Calculated properties

Formula, Space group, System, Theory, Ir Mössbauer ΔEQ [mm/s], Main component Vzz of the EFG tensor at Ir [×10²¹ V/m²], Iridium electric field gradient (EFG) asymmetry parameter
IrRu2Y3, "P4/mmm, No. 123", 193Ir Mössbauer spectroscopy, DFT (r2SCAN), -0.94, -6.10, 0.00